Calculated properties

optB86b-vdW predicts that an ultrathin sheet of In₂Sb₄Se₄Te₅ (space group Cm) (2 layers) has an E_vac − E_VBM of 5.23 eV. GGA-PBEsol gives a neutral vacancy on the Se sublattice (VSe) (site 3 of 4) in BeCd₄SSe₄ (space group R3m) (40-atom cell, from the pure elements) a ΔEf of 2.55 eV. r²SCAN gives a Li substitutional on Ni (Li_Ni) (site 3 of 3) in VPd₄Ni₃Ge₄ (space group P-4m2) (1 in 12) a lattice parameter along the a axis of 3.608 angstrom, a c-axis lattice parameter of 12.92 angstrom, an average nearest-neighbor distance at the 8-coordinate dopant site of 2.491 angstrom and a volume change per atom of 0.188 %. BEEF-vdW gives HoIn₃ (space group Pm-3m) a ΔEf of -0.36 eV per atom.